DFT results

[r2SCAN] trigonal SbTeBr (No. 156): median ħω of optical transitions = 3.452 eV
[mBJ] trigonal SrBi2O6 (No. 162): median ħω of optical transitions = 7.963 eV